At the DFT (PBEsol) level, the point defect Hf_W (q = 0) in HfTa₂WSi₂ (space group Fmm2, orthorhombic) (36-atom simulation cell) shows a density of electronic states g(E) within roughly 0.4 eV on either side of the Fermi level of 0.592 states/eV per atom.
At the hybrid DFT (HSE06) level, Y6In2C (space group Fm-3m) (remark: doubtful: it includes the strain energy of another functional's geometry) shows an enthalpy of formation of -0.55 eV/atom.
At the DFT (r2SCAN) level, the point defect Al_Zn in ordered Mg₀.₂₅Cd₀.₂₅Zn₀.₅Te (space group Amm2, orthorhombic) (1 of 8 replaced) shows a unit cell dimension a of 4.508 angstrom, a unit-cell edge length b of 8.896 angstrom, a c-axis length of 12.69 angstrom, an average distance from the impurity site to the 4 nearest atoms of 2.696 angstrom and a relative variation of the volume per atom of 1.097 %.
At the DFT (PBEsol) level, the Au₅CuBi₄(110) surface (space group I4, tetragonal) (18.2 Å slab) shows a surface energy of 0.52 J m⁻².
According to DFT (r2SCAN), the NiAl₃(001) surface (space group Pnma, orthorhombic) (4.8 Å slab) has a density of electronic states g(E) within roughly 0.2 eV on either side of the Fermi level of 0.314 states/eV per atom.
According to PET-MAD-S 1.6 (machine-learned potential), Ga substituting for Ge in SnGeSi6 (space group P3m1) (1 in 4) has a substitutional energy of 0.21 eV.
According to DFT (r2SCAN), La₂IrAg (space group R3̄m, rhombohedral) has a unit cell dimension a of 4.250 angstrom, a c-axis length of 22.21 angstrom, a mass per unit volume of 8.285 g/cm3, a mean nearest-neighbour distance of 2.989 angstrom and a shortest interatomic distance of 2.893 angstrom.
At the r2SCAN+rVV10 level, Au₃Sn₂Bi₂ (space group C2/m, monoclinic) (remark: doubtful: it includes the strain energy of another functional's geometry) shows an enthalpy of formation of -0.05 eV/atom.
According to r2SCAN+SOC, Ti₄TaAl₅ (space group P4/mmm, tetragonal) has a density of electronic states g(E) within roughly 0.4 eV on either side of the Fermi level of 0.736 states/eV per atom.
At the MACE-MPA-0 (machine-learned potential) level, the La₂Rh₂Au(110) surface (space group Cmmm, orthorhombic) (11.4 Å slab) shows a surface energy of 1.03 J m⁻².
According to rVV10, a neutral Pt interstitial in Pt3In4 (space group R-3m) (28-atom cell) has a density of electronic states g(E) within roughly 0.4 eV on either side of the Fermi level of 0.419 states/eV per atom.
According to AM05, the (001) surface of Y2Te3 (space group Fddd) (12.9 Å film) has an ionization potential of 4.79 eV.
According to DFT (PBEsol), Au₄InSn₂Sb (space group Pmm2, orthorhombic) has an enthalpy of formation of -0.15 eV/atom.
According to DFT (PBEsol), the point defect Ni_As (q = 0) (5-fold site) in Y₂Ni₄CuAs₃ (space group P4̄m2, tetragonal) (30-atom cell, chemical potentials of the pure elements) has a formation energy E_f of 2.67 eV.
According to DFT (r2SCAN), the point defect Va_Ti (q = 0) (site 2 of 4) in Ti₄V₂C₃N₃ (space group P4mm, tetragonal) (48-atom simulation cell) has an avg. 1NN radial relaxation around the defect (+ outward, − inward) of 0.021 angstrom and a displacement d_max of the most displaced host atom of 0.105 angstrom.
According to DFT (r2SCAN), the point defect Vac_Sc (q = 0) in Y₃ScIr₄ (space group P4/mmm, tetragonal) (32-atom simulation cell) has an avg. 1NN radial relaxation around the defect (+ outward, − inward) of -0.021 angstrom and a displacement d_max of the most displaced host atom of 0.133 angstrom.
According to DFT (r2SCAN), the Hf₃PtAl₃Ge₂(101̄0) surface (space group P6̄2m, hexagonal) (11.7 Å slab) has a density of electronic states g(E) within roughly 0.2 eV on either side of the Fermi level of 0.491 states/eV per atom.
According to DFT (r2SCAN), the Li₈Pb₃(110) surface (space group C2/m, monoclinic) (12.1 Å slab) has a work function Φ of 3.33 eV.
According to rVV10, the point defect Sn_Bi in BiTeO₃I (space group P2₁/c, monoclinic) (1 of 4 replaced) has a substitutional energy of 0.67 eV.
According to MACE-MPA-0 (machine-learned potential), Ti2Co2Al (space group P4/mbm) has a B0 of 149 GPa.
At the DFT (r2SCAN) level, the point defect Mn_Zr (next to 6 Hf and 6 Zr) in HfZr₂ (space group P6̄2m, hexagonal) (1 of 24 replaced) shows a unit cell dimension a of 5.578 angstrom, a c-axis length of 5.104 angstrom, an average distance from the impurity site to the 12 nearest atoms of 3.154 angstrom and a relative variation of the volume per atom of -0.876 %.
According to DFT (r2SCAN), the point defect Vac_Zr (q = 0) in LaZrPd₆ (space group P4/mmm, tetragonal) (32-atom simulation cell) has an avg. 1NN radial relaxation around the defect (+ outward, − inward) of -0.019 angstrom and a displacement d_max of the most displaced host atom of 0.097 angstrom.
According to DFT (PBEsol), the ZrCoSi(100) surface (space group P4/nmm, tetragonal) (9.3 Å slab) has a work function Φ of 3.95 eV.
At the DFT (PBEsol) level, the point defect Pb_Al in AgZn₂AlO₄ (space group I4̄2m, tetragonal) (1 of 4 replaced) (remark: doubtful) shows a total magnetic moment per cell of 0.087 Bohr magnetons and a highest spin magnetic moment among all atomic sites of 0.011 Bohr magnetons.
According to r2SCAN+SOC, LaHfNbN₃ (space group P2₁/m, monoclinic) has a density of electronic states g(E) within roughly 0.4 eV on either side of the Fermi level of 0.314 states/eV per atom.
At the PET-OMat-S (machine-learned potential) level, the point defect Co_Rh in Sr₃Au₂Rh₂Ge₄ (space group C2/m, monoclinic) (1 of 6 replaced) shows a substitutional energy of 1.06 eV.
At the DFT (r2SCAN) level, the point defect Se_S (4-fold site) in Pd₃S₈ (space group R3̄, rhombohedral) (1 of 24 replaced) shows a unit cell dimension a of 8.428 angstrom, a c-axis length of 9.921 angstrom, an average distance from the dopant site to its nearest neighbor of 2.167 angstrom and a relative variation of the volume per atom of 1.008 %.
According to DFT (PBEsol), CaAu₃Sn₃ (space group P2₁/m, monoclinic) (remark: without LO-TO splitting) has an ω_max(Γ) of 175 cm⁻¹.
According to EAM (force field), the MgZrPtAg(110) surface (space group F4̄3m, cubic) (7.0 Å slab) has a surface energy of 1.32 J m⁻².
At the DFT (r2SCAN) level, the point defect W_Ru in Ba₃ZrRu₂O₉ (space group P6₃/mmc, hexagonal) (1 of 4 replaced) shows a unit cell dimension a of 5.824 angstrom, a c-axis length of 14.30 angstrom, an average distance from the impurity site to the 6 nearest atoms of 1.954 angstrom and a relative variation of the volume per atom of 0.945 %.
According to HISS, the point defect Vac_Ta (q = 0) in TaNb₂N₃ (space group Imm2, orthorhombic) (24-atom simulation cell) has a density of electronic states g(E) within roughly 0.4 eV on either side of the Fermi level of 0.177 states/eV per atom.
At the MS-PBEl level, a neutral Sr vacancy (8-fold site) in Sr5Si2As (space group I4/mcm) (32-atom cell, from the pure elements) (remark: doubtful: it includes the strain energy of another functional's geometry) shows a formation energy E_f of 1.11 eV.